Computed values

| formula | symmetry | case | functional | result |
|---|---|---|---|---|
| rhombohedral AlInZn3O6 | R3m | -2% biaxial strain parallel to (0001) | DFT (LDA) | atomic volume 10.9 A^3/atom |
| Sc3Al2InN6 | C2/m | +3% biaxial strain in the (001) plane, other dimensions held | DFT-PBEsol | computed minimum vertical band gap 0.791 eV |